gas-phase dissociative electron attachment e⁻ + GaH(NMe2)2 → GaH(NMe2) + NMe2⁻ | CCSD(T)//ωB97X-D3(BJ) (remark: not checked against measurements) | thermodynamic threshold (T = 0 K): 2.81 eV
gaseous GeFI2, name: fluorodiiodogermyl radical | binary-encounter-Bethe (BEB) theory on G0W0 levels//ωB97X-D3(BJ) (remark: not checked against measurements) | electron-impact TICS at 10 eV: 0.0942 Å² | electron-impact TICS at 12 eV: 1.41 Å² | electron-impact TICS at 15 eV: 4.00 Å² | electron-impact TICS at 20 eV: 7.65 Å² | electron-impact TICS at 30 eV: 12.0 Å² | electron-impact TICS at 50 eV: 14.7 Å²
bare monoclinic ZrO2(-111), S atom (bonded to 2 H, and to Zr of the surface; donating an H bond to O) of intact adsorbed H2S, coverage 0.75 per nm² | HSE06 ΔSCF on r2SCAN+rVV10 geometries (remark: its lab check passed, but had no case like this; at best metastable, as a reacted form is lower) | S 2p3/2 core ionization energy (relative to the vacuum level of the surface with no adsorbate, calibrated using one experimental peak): 168.83 eV
HI(ads) on Ir(111) precovered with cyclopentadienyl (Cp) groups at 1.9 per nm², supercell area of 1.61 nm² | rev-vdW-DF2 (remark: this method missed its lab check on clean surfaces; the layer rearranges into a lower form than its reference; an adsorbed state may be short-lived; the clean surface was searched harder than the layer; the clean surface's cell may differ in width; it binds differently on the clean surface) | change in adsorption energy relative to the clean surface (positive = weaker binding): 0.23 eV
CH3 adsorbed on Al-terminated RuAl(100) precovered with 6.5 CH3 per nm², supercell area of 1.07 nm² | optB88-vdW//rev-vdW-DF2 (remark: the same calculation in rev-vdW-DF2 missed its lab check on clean surfaces; the layer rearranges into a higher form than its reference, and a lower one may exist) | E_ads (negative if bound): -1.88 eV | change in adsorption energy relative to the clean surface (positive = weaker binding): 0.50 eV
glassy HfSiO4, reaction Si-O + CH3OH → Si-OCH3 + H-O of one molecule with one Si-O bond, transition state, 1.66 Å bond chosen as representative, attacked SiO_4 site, leaving O bound to 1 Si and 2 Hf at 100° and 101° to the reacting bond | r2SCAN+rVV10 (remark: a learned potential made the glass; the highest of 2 saddles; a higher saddle may lie on the way) | net Bader charge of the silicon atom under attack: 3.22 e | AIM charge on the departing oxygen atom: -1.43 e | AIM charge on the oxygen atom from the reactant molecule: -1.31 e | net Bader charge on the transferring H: 0.66 e
ZnS in F-43m, #216, [111] tensile deformation with full transverse and shear relaxation | r²SCAN | true tensile stress at 13.8% strain: 13.0 GPa | true tensile stress at 15% strain: 12.8 GPa | true tensile stress at 17.5% strain: 10.8 GPa
S_O near the interface of monolayer MoS2 capped with amorphous HfO2, z = 5.5 Å into a-HfO2 (z = 0 at interface 2), bonding neighbors: 3 Hf | r2SCAN+rVV10 (remark: one site in one model; one charge is only metastable; not converged with the cell's size; its depth differs with its charge; the same calculation in HSE06 missed its lab check) | ε(+2/+1) − E_VBM (monolayer MoS2): 1.83 eV